When RbLaS2 (space group R-3m) (-1% biaxial strain in the (0001) plane) is calculated with PET-OMat-S (machine-learned potential), the softest optical mode frequency at q = 0 (negative if unstable) is 63.62 cm^-1.

When ZnCdMg2O4 (space group P4/mmm, No. 123) is calculated with DFT-PBEsol, the softest optical mode frequency at q = 0 (negative if unstable) is 109.2 cm^-1.

We ran MACE-MPA-0 (machine-learned potential) on SnSi3 (space group P-4m2, No. 115) and found that its softest optical mode frequency at q = 0 (negative if unstable) is 109.8 cm^-1.

When an ultrathin sheet of BiSbSeTe2 is calculated with DFT-PBE, the softest optical mode frequency at q = 0 (negative if unstable) is 40.04 cm^-1.

We ran DFT-PBE on Ba2ZrSnO6 (space group P4/mmm) and found that its softest optical mode frequency at q = 0 (negative if unstable) is 83.09 cm^-1.

When MoP (space group P-6m2, No. 187) is calculated with DFT-PBE, the softest optical mode frequency at q = 0 (negative if unstable) is 392.1 cm^-1.

We ran PET-OMAD-S (machine-learned potential) on Na2SnPbI6 (space group P4/mmm) (at 3 GPa) and found that its softest optical mode frequency at q = 0 (negative if unstable) is -74.68 cm^-1.

We ran PET-OMat-S (machine-learned potential) on Al2GaYN4 (space group Cm, No. 8) and found that its softest optical mode frequency at q = 0 (negative if unstable) is 126.6 cm^-1.

When B2NP (space group P-6m2, No. 187) is calculated with DFT (LDA), the softest optical mode frequency at q = 0 (negative if unstable) is -223.1 cm^-1.

We ran DFT-PBE on Cd2AsCl (space group P3m1) (-1.2% biaxial strain in the (0001) plane) and found that its softest optical mode frequency at q = 0 (negative if unstable) is 28.98 cm^-1.

We ran DFT-PBEsol on AuCu3-type In3Sc (-3.6% uniaxial strain along [111]) and found that its softest optical mode frequency at q = 0 (negative if unstable) is 89.67 cm^-1.

We ran SevenNet-l3i5 (machine-learned potential) on CdMgTe2 (space group R3m, No. 160) (on the lattice of MgZnTe2) and found that its softest optical mode frequency at q = 0 (negative if unstable) is 17.98 cm^-1.

When antiperovskite Ca3PbO (space group Pm-3m) (at 3 GPa) is calculated with DFT-PBEsol, the softest optical mode frequency at q = 0 (negative if unstable) is 103.5 cm^-1.

We ran PET-OMAD-S (machine-learned potential) on In2CTe (space group R-3m, No. 166) and found that its softest optical mode frequency at q = 0 (negative if unstable) is 55.39 cm^-1.

We ran PET-OMat-S+D3(BJ) (machine-learned potential) on Sn3Ge3N8 (space group R3, No. 146) and found that its softest optical mode frequency at q = 0 (negative if unstable) is 86.50 cm^-1.

When AgHf3 (space group Pm-3m, No. 221) is calculated with DFT-r2SCAN, the softest optical mode frequency at q = 0 (negative if unstable) is 85.31 cm^-1.

When Ga2YN3 (space group P21/m, No. 11) is calculated with DFT-PBEsol, the softest optical mode frequency at q = 0 (negative if unstable) is -88.15 cm^-1.

When rock-salt BiLu (+1.6% uniaxial strain along [111]) is calculated with MACE-MPA-0 (machine-learned potential), the softest optical mode frequency at q = 0 (negative if unstable) is 110.1 cm^-1.

We ran PET-MAD-S 1.6 (machine-learned potential) on GaBAs2 (space group R3m, No. 160) and found that its softest optical mode frequency at q = 0 (negative if unstable) is 92.43 cm^-1.

When ScNiBi (space group F-43m) (on the lattice of ScNiSb) is calculated with DFT-r2SCAN, the softest optical mode frequency at q = 0 (negative if unstable) is 198.2 cm^-1.

When hexagonal-diamond Ge (space group P63/mmc, No. 194) is calculated with GFN1-xTB (tight binding), the softest optical mode frequency at q = 0 (negative if unstable) is 48.69 cm^-1.

We ran DFT-PBEsol on MoW2Si6 (space group C222, No. 21) (+1.2% biaxial strain in the (100) plane) and found that its softest optical mode frequency at q = 0 (negative if unstable) is 150.3 cm^-1.

When BaBrI (space group F-43m) (on the lattice of BaClI) is calculated with PBE+D3, the softest optical mode frequency at q = 0 (negative if unstable) is 87.47 cm^-1.

We ran DFT-PBE on Cd2RuSc (space group Fm-3m, No. 225) and found that its softest optical mode frequency at q = 0 (negative if unstable) is 102.9 cm^-1.

When wurtzite GaAs (space group P63mc) is calculated with DFT-PBEsol, the softest optical mode frequency at q = 0 (negative if unstable) is 56.71 cm^-1.

We ran MACE-MPA-0 (machine-learned potential) on ZrCaO2S (space group P4/mmm, No. 123) and found that its softest optical mode frequency at q = 0 (negative if unstable) is -231.4 cm^-1.

When PtPdGe (space group Pm, No. 6) is calculated with PET-OMAD-S (machine-learned potential), the softest optical mode frequency at q = 0 (negative if unstable) is 58.80 cm^-1.

We ran DFT-PBE on wurtzite MgTe (space group P63mc, No. 186) (-1.5% biaxial strain in the (10-10) plane) and found that its softest optical mode frequency at q = 0 (negative if unstable) is 37.62 cm^-1, its one-third of the trace of the high-frequency dielectric tensor is 5.493 and its orientationally averaged refractive index in the long-wavelength limit is 2.344.

We ran DFT (LDA) on anatase (TiO2) (+1% uniaxial strain along [001]) and found that its softest optical mode frequency at q = 0 (negative if unstable) is 160.2 cm^-1.

When BN (space group P-6m2) is calculated with DFT (LDA), the softest optical mode frequency at q = 0 (negative if unstable) is 54.99 cm^-1.

When Ti3TaCo12 (space group R-3m) is calculated with EAM (force field), the softest optical mode frequency at q = 0 (negative if unstable) is 79.22 cm^-1.

We ran PET-MAD-S 1.6 (machine-learned potential) on a sheet of Sb2SeTe2 (+4.8% biaxial strain in its plane) and found that its softest optical mode frequency at q = 0 (negative if unstable) is 39.92 cm^-1.